DFT results

Y4SeTe5 (C2/m, #12) / MACE-MPA-0 (machine-learned potential) (remark: without LO-TO splitting) / top optical phonon: 190 cm-1
CuFe2CoNi (P4mm, #99) / PET-OMat-S (machine-learned potential) (remark: without LO-TO splitting) / top optical phonon: 290 cm-1
Sn2VReS8 (Imm2) / rVV10 (remark: without LO-TO splitting) / top optical phonon: 387 cm-1
Ti4PtCu3 (Pmm2, #25) / PET-OMat-S (machine-learned potential) (remark: without LO-TO splitting) / top optical phonon: 301 cm-1
Ta3WCN2 (Imm2, #44) / PET-OMAD-S (machine-learned potential) (remark: without LO-TO splitting) / top optical phonon: 754 cm-1
VMn3Se6 (R-3) / SevenNet-0 (machine-learned potential) (remark: without LO-TO splitting) / top optical phonon: 196 cm-1
H3Te2 (P1, #1) / PET-OMAD-S+D3(BJ) (machine-learned potential) (remark: without LO-TO splitting) / top optical phonon: 1721 cm-1
Cd2PCl (R3m) / PET-OMAD-S (machine-learned potential) (remark: without LO-TO splitting) / top optical phonon: 304 cm-1